We ran DFT-PBE on the (001) surface plane of lautite (CuAsS) (8.1 Å thick film) (remark: doubtful: it includes the strain energy of another functional's geometry) and found that its surface energy γ is 0.90 J m-2.
We ran rigid-ion Morse (force field) on the monoclinic Sc₂TiSiO₇ (010) surface (space group Cm, monoclinic) (13.2 Å thick film) and found that its surface energy γ is 1.51 J m-2.
When the (11-20) surface plane of rhombohedral titanium tantalum carbide (TiTa₃C₃) (space group R3m, rhombohedral) (7.7 Å thick film) is calculated with DFT-PBE (remark: doubtful: it includes the strain energy of another functional's geometry), the surface energy γ is 3.57 J m-2.
We ran DFT-r2SCAN on the (111) surface of Pt3Cd (space group Pm-3m) (9.2 Å film) and found that its surface energy γ is 1.35 J m-2.
When the (10-10) surface plane of rhombohedral PdNi intermetallic (space group R-3m, rhombohedral) (6.1 Å thick film) is calculated with DFT-PBEsol, the surface energy γ is 2.03 J m-2.
We ran PET-MAD-S 1.6 (machine-learned potential) on the tetragonal ordered Hf₀.₅Zr₀.₅N (110) surface (space group P4/mmm, tetragonal) (6.8 Å thick film) and found that its surface energy γ is 1.44 J m-2.
We ran DFT-PBE on the (11-20) surface of Tl2CO (space group P3m1) (3.8 Å film) and found that its surface energy γ is 0.43 J m-2.
When the (11-20) surface plane of trigonal cadmium zinc telluride (Cd₂ZnTe₃) (space group P3m1, trigonal) (6.7 Å thick film) is calculated with PBE+D3(BJ) (remark: doubtful: it includes the strain energy of another functional's geometry), the surface energy γ is 0.40 J m-2.